DFT results

Q: What does GGA-PBEsol give for a neutral Si-on-Te antisite (site 2 of 2) in Y6SiTe3S2 (space group C2/m) (36-atom cell, from the pure elements)?
A: The defect formation energy is 1.53 eV.